We ran r2SCAN on Ge on the P site in cubic GaAl₃P₄ (gallium aluminum phosphide) (P-43m, No. 215) (alloy with ordered site occupancies) and found that its net atomic charge of Ge from Bader analysis, defect charge state +1 is -1.28 e and its net atomic charge of Ge from Bader analysis, defect charge state -1 is -1.90 e.